Calculated properties

Crystal  Space group  System  Functional  Remark  Result  experiment
hexagonal MoP  -  -2.4% uniaxial deformation along [0001]  LDA (VWN)  -  density of states within about 0.2 eV of the Fermi level 0.409 states/eV per atom; mean Fermi velocity 6.021 10⁵ m/s  -
Hf2NbO6  P-3m1  -3.6% uniaxial deformation along [0001]  PBE  doubtful: the average over energy may be far from the value at the Fermi level itself, and can even change the other way  density of states within about 0.2 eV of the Fermi level 0.717 states/eV per atom  -
hcp Al  -  -  r²SCAN  -  density of states within about 0.2 eV of the Fermi level 0.381 states/eV per atom; mean Fermi velocity 15.28 10⁵ m/s; shear modulus (Hill average) 30.47 GPa; Young's modulus (Hill average) 82.05 GPa; elastic constant C11 143.3 GPa; elastic constant C12 66.92 GPa  Al (Fm-3m): Young's modulus 70 GPa (thin rod); Al (fcc, Fm-3m): shear modulus 26.2 GPa
AlKO6Ru2  Imm2  +1% equibiaxial strain in (001), other strain components zero  WC  doubtful: the average over energy may be far from the value at the Fermi level itself, and can even change the other way  density of states within about 0.2 eV of the Fermi level 0.614 states/eV per atom  -
NNb  P6_3mc  -  rVV10  -  density of states within about 0.2 eV of the Fermi level 0.295 states/eV per atom; mean Fermi velocity 3.147 10⁵ m/s  -
WSn2Se6  C2/m  -  rev-vdW-DF2  -  density of states within about 0.2 eV of the Fermi level 0.524 states/eV per atom  -
AsCNb2 MAX phase  -  +2.4% equibiaxial strain in (0001), other strain components zero  WC  -  density of states within about 0.2 eV of the Fermi level 0.345 states/eV per atom  -
ordered Zr2AlSb0.5P0.5  Pm  -  r²SCAN  -  density of states within about 0.2 eV of the Fermi level 0.305 states/eV per atom  -